Simulation summary

When Ga2Al3CoSc3 (#189) is calculated with r²SCAN, the phonon-limited resistivity at 300 K is 28.9 μΩ cm.
When NiPtRuTa (#47) is calculated with GGA-PBEsol, the phonon-limited resistivity at 300 K is 19.1 μΩ cm.
We ran GGA-PBEsol on CuPtBa (#187) (on the lattice of BaPtZn) and found that its phonon-limited resistivity at 300 K is 12.9 μΩ cm.
We ran GGA-PBEsol on orthorhombic nickel monosilicide (#62) and found that its phonon-limited resistivity at 300 K is 8.6 μΩ cm. When NiSi (Pnma) is measured, the resistivity is 14 μΩ cm.
When Mg3PtGa3Ge2 (P-62m) is calculated with GGA-PBEsol, the phonon-limited resistivity at 300 K is 13.5 μΩ cm.
We ran r²SCAN on Al3IrHf2 (#166) and found that its phonon-limited resistivity at 300 K is 24.3 μΩ cm.
When AlWNb6 (#65) is calculated with r²SCAN, the phonon-limited resistivity at 300 K is 31.4 μΩ cm.
When NiPtMoTi (#47) is calculated with GGA-PBEsol, the phonon-limited resistivity at 300 K is 15.3 μΩ cm.
We ran GGA-PBEsol on Ti3HfC4 (#65) and found that its phonon-limited resistivity at 300 K is 14.3 μΩ cm.
When YAlB (Cmcm) is calculated with r²SCAN, the phonon-limited resistivity at 300 K is 24.7 μΩ cm.
We ran r²SCAN on Pt2Ta5Zr (#115) and found that its phonon-limited resistivity at 300 K is 112.2 μΩ cm.
We ran GGA-PBEsol on Au4Pd2Ba (#139) and found that its phonon-limited resistivity at 300 K is 16.5 μΩ cm.